{"formula": "α′-Ag3In (311) surface", "case": "5.0 Å thick film", "xc": "r2SCAN meta-GGA", "calculated band gap E_g [eV]": 0.0}
{"formula": "AgBiF4", "sg": "P4/mmm", "xc": "vdW-DF3-opt2", "remark": "doubtful: it includes the strain energy of another functional's geometry", "heat of formation [eV per atom]": -2.0}
{"formula": "ZrIBr2", "sg": "Amm2", "case": "neutral Br vacancy (site 1 of 3), 32-atom cell, from the pure elements", "xc": "HSE06+D3(BJ)", "remark": "doubtful: it includes the strain energy of another functional's geometry", "defect formation enthalpy ΔH_f [eV]": 4.4}
{"formula": "Ba3Au3In6SiGe2", "sg": "Fmm2", "xc": "SOGGA", "remark": "doubtful: it includes the strain energy of another functional's geometry", "heat of formation [eV per atom]": -0.5}
{"formula": "Y5CuIn4", "sg": "P4/mmm", "case": "(110) surface, 4.9 Å film", "xc": "vdW-DF2", "work function Φ [eV]": 3.5}
{"formula": "Sc3Se2S (001) surface", "sg": "Immm", "case": "17.1 Å thick film", "xc": "r2SCAN meta-GGA", "density of electronic states g(E) within roughly 0.2 eV on either side of the Fermi level [states/eV per atom]": 0.493}
{"formula": "LaIr2SnGe", "sg": "P4/nmm", "xc": "HSE06 hybrid DFT", "density of electronic states g(E) within roughly 0.4 eV on either side of the Fermi level [states/eV per atom]": 0.448}
{"formula": "Sr6RhGa2 (10-10) surface", "sg": "P-62m", "case": "7.6 Å thick film", "xc": "r2SCAN meta-GGA", "surface formation energy [J/m^2]": 0.5}
{"formula": "Au2In", "sg": "Cmc21", "xc": "DFT (PBEsol)", "softest optical mode frequency at q = 0 (negative if unstable) [cm^-1]": 38.42}
{"formula": "Ni2AuZn", "case": "thin film exposing the (100) face, around 8 Å in thickness, indices relative to the ordered structure's axes, outermost Au exchanged for Cu", "xc": "HSE12s", "magnetization M [μB/atom]": 0.5}
{"formula": "In4Ga3P3Sb4", "sg": "P1", "case": "Al-for-In substitution (Al_In) (site 2 of 4), 1/8 substitution", "xc": "r²SCAN+rVV10+SOC", "remark": "doubtful: it includes the strain energy of another functional's geometry", "substitutional energy [eV]": -0.2}
{"formula": "Rh2Pd", "sg": "P-3m1", "case": "(0001) surface, 19.8 Å film", "xc": "HISS+SOC", "density of electronic states g(E) within roughly 0.2 eV on either side of the Fermi level [states/eV per atom]": 0.840}
{"formula": "Au5Ag2 (001) surface", "sg": "C2/c", "case": "3.7 Å thick film", "xc": "rev-vdW-DF2", "density of electronic states g(E) within roughly 0.2 eV on either side of the Fermi level [states/eV per atom]": 0.362}
{"formula": "Co3Pd", "sg": "I4/mmm", "xc": "EAM (force field)", "isotropic shear modulus μ (Hill approximation) [GPa]": 55.58, "VRH Young's modulus [GPa]": 150.8, "C11 [GPa]": 210.6, "C12 [GPa]": 158.8, "C13 [GPa]": 154.8, "C33 [GPa]": 214.1}
{"formula": "WSeTe", "sg": "C2/m", "case": "2D slab, 2 ML", "xc": "HLE17", "density of electronic states g(E) within roughly 0.2 eV on either side of the Fermi level [states/eV per atom]": 0.267}
{"formula": "SrScPd2Al", "sg": "I-4m2", "case": "neutral Pd-site vacancy (V_Pd), 25-atom cell, μ_i = μ_i(pure element)", "xc": "DFT (PBEsol)", "defect formation enthalpy ΔH_f [eV]": 2.2}
{"formula": "Rh2CoAl (110) surface", "sg": "Fm-3m", "case": "8.3 Å thick film", "xc": "DFT (PBEsol)", "remark": "doubtful", "electron spin polarization in an energy window around E_F [%]": -72.65}
{"formula": "CaPtAl", "sg": "P4/nmm", "xc": "DFT (PBEsol)", "remark": "without LO-TO splitting", "maximum zone-center phonon frequency (no LO-TO splitting) [cm^-1]": 321}
{"formula": "SrCu3Ge2", "sg": "C2/m", "case": "(110) surface, 3.9 Å film", "xc": "r2SCAN meta-GGA", "surface formation energy [J/m^2]": 1.1}
{"formula": "NbSn2PtTe4Se4", "sg": "P2/m", "xc": "SCAN+rVV10", "heat of formation [eV per atom]": -0.3}
{"formula": "Ti3FeN", "sg": "Cmcm", "case": "S-for-N substitution (S_N), 1/6 substitution", "xc": "SOGGA", "density of electronic states g(E) within roughly 0.4 eV on either side of the Fermi level [states/eV per atom]": 0.737}
{"formula": "W7Mo5", "sg": "Cmmm", "case": "Re substituting for W (site 2 of 3), 1 in 14", "xc": "r²SCAN+D3(BJ)", "density of electronic states g(E) within roughly 0.4 eV on either side of the Fermi level [states/eV per atom]": 0.540}
{"formula": "CrPd4 (110) surface", "sg": "I4/m", "case": "12.9 Å thick film", "xc": "HSE06 hybrid DFT", "remark": "not the ground state", "magnetization M [μB/atom]": 0.7}
{"formula": "CsNaHgTe2", "sg": "C2/m", "case": "neutral Na-site vacancy (V_Na), 30-atom supercell", "xc": "r2SCAN meta-GGA", "calculated largest energy gap near the Fermi level [eV]": 1.814, "calculated gap between the highest occupied and lowest unoccupied levels [eV]": 0.000}
{"formula": "FeIrO4", "sg": "I4_1md", "case": "Mn-for-Fe substitution (Mn_Fe), 1/4 substitution", "xc": "DFT (PBEsol)", "density of electronic states g(E) within roughly 0.4 eV on either side of the Fermi level [states/eV per atom]": 0.505, "electron spin polarization in an energy window around E_F [%]": 4.57, "total magnetic moment per cell [Bohr magnetons]": 1.049, "maximum spin magnetic moment on a single atom [Bohr magnetons]": 2.232}
{"formula": "Hf3Ta4C7", "sg": "R-3m", "case": "B-for-C substitution (B_C) (site 4 of 4), 4.76% B substitution", "xc": "r²SCAN+SOC", "density of electronic states g(E) within roughly 0.4 eV on either side of the Fermi level [states/eV per atom]": 0.232}
{"formula": "Sc3Au2Ga4 (001) surface", "sg": "C2/m", "case": "14.6 Å thick film", "xc": "HSE12s", "work function Φ [eV]": 4.2}
{"formula": "BaLaCuO4", "sg": "I4mm", "case": "Cd substituting for Cu, 1 in 5", "xc": "r2SCAN meta-GGA", "remark": "doubtful: the average over energy may be far from the value at the Fermi level itself, and can even change the other way", "density of electronic states g(E) within roughly 0.4 eV on either side of the Fermi level [states/eV per atom]": 0.264}
{"formula": "Nb4InTe4Se4", "sg": "F-43m", "case": "neutral Nb-on-Se antisite defect (Nb_Se), 52-atom supercell", "xc": "r2SCAN meta-GGA", "mean outward relaxation of the nearest neighbours around the defect [angstrom]": -0.174, "max. displacement of host atoms [angstrom]": 0.190}
{"formula": "TaPd6Cu5", "case": "(010) film, about 12 Å thick ({110} on the underlying tetragonal axes)", "xc": "r2SCAN meta-GGA", "work function Φ [eV]": 4.6}
{"formula": "AuCu2", "sg": "P6_3/mmc", "case": "neutral Cu-site vacancy (V_Cu) (6-fold site), 36-atom supercell", "xc": "DFT (PBEsol)", "density of electronic states g(E) within roughly 0.4 eV on either side of the Fermi level [states/eV per atom]": 0.322}
{"formula": "NiAuTe4", "sg": "P2/m", "case": "As-for-Au substitution (As_Au), 1/4 substitution", "xc": "MS1", "density of electronic states g(E) within roughly 0.4 eV on either side of the Fermi level [states/eV per atom]": 0.493}